Calculated properties

[DD-r2SCANH] Pt2S3Se [P3m1], neutral Se-on-S antisite (site 3 of 6), 36-atom supercell: theoretical widest gap near the Fermi level = 0.637 eV, theoretical gap between filled and empty levels = 0.637 eV
[rev-vdW-DF2] Sr2Ag2In, thin film exposing the (101) face, ≈9-Å-thick layer with the outermost Sr substituted by Ca, indices in the ordered crystal's lattice basis: work function = 3.06 eV